Computed values

rev-vdW-DF2 run on SiH3CH3 adsorbed at 2.9 CH2CHCH2 nm⁻² precoverage on the Ni-terminated δ-Ni2Si(100) surface (axes b<a<c), cell cross-section 1.05 nm^2 (remark: the layer rearranges into a higher form than its reference, and a lower one may exist) finished: smallest bond length between Si of the adsorbate and Ni of the surface = 2.29 Å, smallest bond length between H of the adsorbate and Ni of the surface = 1.55 Å, r(C–H) within the adsorbate = 1.10 Å, r(C–Si) within the adsorbate = 1.89 Å, length of the longest Si-H bond within the adsorbed species = 1.81 Å